Simulation summary

Calculations on Fe on Si's site in 4H-SiC (space group P63mc) (4H polytype, charge +1, spin 3/2, on the hexagonal site of Si, about C3v symmetry, nucleus: C with 3 Si at 1.89 to 1.91 Å and 1 Fe at 1.95 Å, 1.95 Å from the atom with the most spin, mean of 3 alike) with r2SCAN on HSE06 geometries (remark: the ground state is unsure; in a test radical the isotropic part was over 25% off the all-electron value) yield an isotropic HFCC for ¹³C of -6.24 MHz and a b(¹³C) (where A∥ = a + 2b) of -2.90 MHz.